First-principles data

Q: What does transition-state theory with Eckart tunneling on PBE0-D3(BJ)//ωB97X-D3(BJ) give for the gas-phase protolysis MoH(NH2)Cp2 + NH3 → Mo(NH2)2Cp2 + H2 (remark: the same calculation in ωB97M-V missed its lab check on rates)?
A: The log10 of the high-pressure-limit rate constant (cm³ molecule⁻¹ s⁻¹) at 100 °C is -38.1, the log10 of the high-pressure-limit rate constant (cm³ molecule⁻¹ s⁻¹) at 200 °C is -32.9, the log10 of the high-pressure-limit rate constant (cm³ molecule⁻¹ s⁻¹) at 300 °C is -29.5 and the log10 of the high-pressure-limit rate constant (cm³ molecule⁻¹ s⁻¹) at 400 °C is -27.0.

Task: estimate the HSE06 hybrid DFT result for Pd on the Hf site in HZO (No. 65) (remark: less sure for a partly filled d or f shell; a charge may not be stable; the host's gap may be too narrow).
Answer: acceptor ionization energy (-/0) 2.25 eV, transition level ε(-/0) measured down from the CBM 3.11 eV, transition level ε(2-/-) measured from the VBM 2.48 eV and transition level ε(2-/-) measured down from the CBM 2.88 eV

Q: What does r2SCAN+rVV10 give for the band of the in-plane vibration of H bonded to three Ru (the lower in wavenumber of 2 such; 2 modes per cell) at the reacting site after the step SiH2* → SiH* + H* (earlier: SiH4 dissociates at its bond to H, then the fragment gives H to the face) on Ru(0001) with no preadsorbed species (1.0 nm² surface cell) (remark: not checked against measurements; one H had left the Si atom beforehand, which the equation doesn't show; the product may have lower forms)?
A: The infrared intensity per cell for polarization perpendicular to the surface is 0.0 km/mol.

Task: estimate the ωB97M-V/SMD//B3LYP-D4 result for the second intermediate in the aqueous cleavage of the Ge-O bond of Ge(OH)3-OGe(OH)3 (a cluster model of GeO2) by water (4 further explicit waters, in pure water, associative path; at this point: adduct).
Answer: WBI(Ge–O_leaving) 0.48, net atomic charge of the germanium centre from intrinsic atomic orbitals 1.71 e and IAO partial charge of the leaving oxygen atom -0.93 e

Task: estimate the r2SCAN ΔSCF on r2SCAN+rVV10 geometries result for a surface Ga atom (bonded to 3 O, and to N of the adsorbate; 0.2 Å below the adsorbate-free surface's top heavy atom; one of 2 alike) beside the adsorbed product of the step Hf(NMe2)4 → Hf(NMe2)3* + NMe2* on bare (010) face of beta-Ga2O3 (coverage = 0.73/nm2) (remark: its lab check passed, but had no case like this; the surface is metastable, as it has a lower form; its calibration, in a metal, may not carry over; the product may have lower forms).
Answer: EB(Ga 2p3/2) (adsorbate-free surface E_vac = 0, calibrated to one experimental line) 1123.21 eV

Q: What does LAK on r2SCAN geometries give for an O atom (bonded to 2 In and 2 Zn; 3.68 Å from the defect) at an O vacancy (charge +2; the missing O was bonded to 2 In, 1 Ga and 1 Zn; nearest metals Ga at 2.0 Å, In at 2.1 Å, Zn at 2.2 Å, In at 2.2 Å and In at 3.4 Å) in amorphous oxide with a metal composition of In:Ga:Zn = 3:2:1 (remark: such values missed their lab check; a learned potential made the glass)?
A: The NQCC C_Q for ¹⁷O is -1.67 MHz.

Task: estimate the HSE06 hybrid DFT result for Mg on In's site next to Zr on In's site in bixbyite In2O3 (Ia-3) (charge +1, spin 1/2, on the In site with 6 O at a mean 2.18 Å and the In site with 6 O at a mean 2.19 Å, about C1 symmetry, nucleus: In with 6 O at 2.12 to 2.32 Å, 4.82 Å from the atom with the most spin) (remark: the isotropic part lacks core polarization).
Answer: ¹¹⁵In isotropic hyperfine constant -55.5 MHz and ¹¹⁵In anisotropic HF coupling A_aniso (A∥ = A_iso + 2A_aniso) 1.42 MHz

Task: estimate the r2SCAN ΔSCF on r2SCAN+rVV10 geometries result for an O atom (bonded to H and C, and to Hf of the surface; accepting an H bond from N, donating an H bond to O) of intact adsorbed iPrOH on aminated m-HfO2(001) with 3.8 bridging NH2/nm² and 3.8 bridging OH/nm² (coverage = 0.95/nm2) (remark: not checked against measurements; the surface is metastable, as it has a lower form).
Answer: ΔBE of O 1s with respect to O bonded to H and C in isolated gas-phase iPrOH -0.79 eV, initial-state part of the O 1s shift (relative to O bonded to H and C in gaseous iPrOH) 1.12 eV and final-state (screening) part of the O 1s shift (relative to O bonded to H and C in gaseous iPrOH) -1.91 eV

Q: What does r2SCAN+rVV10 give for the etch step (*O)2Si(OH)2 + H2O(g) → (*O)Si(OH)3 + *OH (H2O breaking the Si-O back bond; once the site has reacted with 1 H2O) on α-quartz SiO2 (10-10) slab, vicinal silanol coverage 7.6 nm⁻² (cell area 1.31 nm²) (remark: charges from the smooth valence density)?
A: The Bader charge on the reacting Si in the TS is 3.23 e and the Bader charge on the reacting H in the TS is 0.70 e.

Task: estimate the r2SCAN+rVV10 result for Ni at the coincidence interface of Mo(110) with two sheets of graphene (substituting on the most open Mo site, one solute atom per 1.12 nm², matched at 16:22 surface cells, rotated by 6.2°, graphene strained by -0.1% and -2.6%) (remark: not checked against measurements; an idealized interface, with no sites tried inside the graphene).
Answer: segregation energy relative to a substitutional site in bulk Mo (negative = favorable segregation) -0.97 eV

Task: estimate the r2SCAN meta-GGA result for Cd on the Zr site in hexagonal zirconium diboride (No. 191).
Answer: partial charge on cadmium from Bader analysis 0.74 e, Cd site moment, m(Cd) 0 Bohr magnetons, defect relaxation volume 1.9 Å³, d_min(Cd-B) 2.58 Å and d_min(Cd-Zr) 3.15 Å

Task: estimate the r2SCAN-D4/SMD//B3LYP-D4 with no outer waters and a literature proton hydration energy result for the dissociation of [Ru(C5H7O2)(H2O)4]⁺ into [Ru(C5H7O2)(OH)(H2O)3] and H⁺ in aqueous solution (ligand, in any protonation state: acetylacetonate) (remark: the same calculation in ωB97M-V/SMD missed its lab check; the method's mean absolute error on like measurements is 4.0 log units; a structure keeps a stray imaginary mode).
Answer: pK_a at 25 °C 10.4

Task: estimate the r2SCAN+rVV10 result for a K interstitial in rhombohedral Bi3SbTe6 (No. 166) (alloy with ordered site occupancies).
Answer: Bader charge of the K atom in charge state +1 0.71 e

Task: estimate the rev-vdW-DF2 result for *AlH(CH3)2 decomposition to *AlH(CH3) + *CH3 over the Al-terminated (110) facet of Al3Ti already covered by 8.6 Br adatoms per nm² (supercell area of 1.4 nm²) (remark: this method missed its lab check on clean surfaces' barriers; the layer has a lower arrangement that the search missed; the barrier may be far too high, as the path may not begin at the reactant's lowest pose; the surface itself rearranges; counts from the reactant's rearranged layer; may include a further rebuilding of the surface; only an estimate, as no saddle converged).
Answer: transition-state level on the energy profile, with the gas-phase reactant as zero 0.50 eV

Q: What does r2SCAN on HSE06 geometries give for Mg on Al's site next to Si on Al's site in theta-Al2O3 (C2/m) (charge +1, spin 1/2, on the Al site with 4 O at a mean 1.77 Å and the Al site with 6 O at a mean 1.93 Å, about C1 symmetry, nucleus: O with 3 Al at 1.77 to 1.90 Å, 3.09 Å from the atom with the most spin) (remark: HSE06, which gave the structure, may spread the hole too far)?
A: The electric quadrupole interaction constant eQV_zz/h of O-17 is 2.10 MHz and the net spin within the atom's Voronoi cell is 0.042 electrons.

Q: What does r2SCAN+rVV10 give for a single Pd adatom at a B step (with a triangular microfacet) of Zn(0001) (remark: the adatom is metastable, as it's lower once it enters or rearranges the surface)?
A: The step attachment energy at the ascending step edge, relative to the terrace (negative if bound to the step) is -0.809 eV.

Task: estimate the HISS result for Al on the Ga site paired with a Zn vacancy in monoclinic IGZO (No. 10) (ordered cations, spin moment of 1 μB in the +1 charge state and 0 μB in the 0 charge state) (remark: one charge is never the lowest (negative U); such barriers missed their lab check, and real ones can be far lower).
Answer: classical electron-capture energy barrier from the crossing of the configuration-coordinate curves, initial charge +1 0.03 eV, nonradiative electron capture barrier in the Marcus approximation, charge state +1 before capture 0.05 eV and Marcus-theory energy barrier to hole capture, initial charge 0 0.01 eV

Task: estimate the DD-PBE0 on r2SCAN geometries result for amorphous ZrO2 with one added Sn atom (net charge +2, Fermi energy at midgap, cell average over ground-state sites) (remark: not checked against measurements; a learned potential made the glass).
Answer: insertion energy relative to an isolated Sn atom -3.16 eV

Task: estimate the r2SCAN+rVV10 result for Mg single atom + 2 V_Se (adjacent, both top layer) in free-standing 1H-WSe2 monolayer (at the highest point of the minimum-energy path through the sheet).
Answer: z − z_mid, with z_mid the mid-plane of the sheet 0.13 Å, atoms-in-molecules (AIM) charge on Mg 1.54 e, local magnetic moment on the Mg atom from Hirshfeld partitioning 0.01 Bohr magnetons, N↑ − N↓ 0.0 Bohr magnetons, d_min(Mg–Se) 2.54 Å and d_min(Mg–W) 2.55 Å

Q: What does binary-encounter-Bethe (BEB) theory on G0W0 levels//ωB97X-D3(BJ) give for gaseous NClBr2 (name: dibromochloroamine) (remark: not checked against measurements)?
A: The electron-impact total ionization cross section (TICS) at 12 eV is 0.553 Å², the electron-impact total ionization cross section (TICS) at 15 eV is 2.51 Å², the electron-impact total ionization cross section (TICS) at 20 eV is 5.80 Å², the electron-impact total ionization cross section (TICS) at 30 eV is 10.0 Å², the electron-impact total ionization cross section (TICS) at 50 eV is 13.2 Å² and the electron-impact total ionization cross section (TICS) at 70 eV is 13.6 Å².

Q: What does DFT (PBEsol) give for a 5-atom Cu nanocluster on the Si(100)-(2×1) surface whose dimer atoms are each terminated by one Cl (lowest-energy isomer identified, without surface reaction) (remark: the same calculation in r2SCAN+rVV10 missed its lab check; an atom lies within the surface; includes the cost of raising sunken adatoms to the surface; rests on an intact structure that is metastable against reacting with the surface)?
A: The per-atom dissociation energy of the supported cluster into isolated adatoms is 0.37 eV and the single-atom removal energy, referenced to an isolated adatom on the surface is 0.48 eV.

Task: estimate the r2SCAN meta-GGA result for a Ga atom (bonded to 4 O; 3.81 Å from the defect) at interstitial H (charge -1; as a hydroxyl; nearest metals Ga at 2.2 Å, Zn at 2.3 Å, In at 2.4 Å, In at 3.0 Å and In at 3.0 Å) in amorphous In-Ga-Zn oxide (In:Ga:Zn = 2:1:1) (remark: not checked against measurements; a learned potential made the glass; it may ionize in a larger cell; metals trap two of the electrons, and in HSE06 such forms are almost never as stable as charge +1; without the cell's charged background, about 0.2 eV higher per unit of positive charge; with the core hole its sign may differ).
Answer: ΔEB(Ga 1s, initial state) with respect to the pristine-film Ga average -0.03 eV and initial-state ΔBE(Ga 1s) vs. the same atom without the defect -0.08 eV

Task: estimate the ωB97M-V//ωB97X-D3(BJ) result for the gas-phase dissociation SeMePh⁻ (in loosely held pieces) → SePh⁻ + CH3 (remark: not checked against measurements; the ion is at best metastable).
Answer: D(0 K) 0.09 eV

Task: estimate the r2SCAN meta-GGA result for a Zn atom (bonded to 4 O; 3.29 Å from the defect) at an O vacancy holding one H (charge +1; as H on metal; the missing O was bonded to 3 Ga; nearest metals Ga at 1.8 Å, Ga at 1.9 Å, Ga at 2.5 Å, Zn at 3.4 Å and Zn at 3.6 Å) in amorphous gallium-zinc oxide (1:2 Ga:Zn) (remark: such values missed their lab check; a learned potential made the glass; includes a lasting rearrangement of the glass).
Answer: ⁶⁷Zn quadrupolar coupling constant C_Q -16.5 MHz and quadrupolar asymmetry parameter ηQ 0.55